First-principles data

With DFT (r2SCAN), we obtain for CoMoN2 in No. 186 a frequency of the lowest Γ-point optical mode (negative values denote imaginary frequencies) of 40.21 cm⁻¹.
With hybrid DFT (HSE06), we obtain for Sc2GeO in P63/mmc a frequency of the lowest Γ-point optical mode (negative values denote imaginary frequencies) of 83.63 cm⁻¹.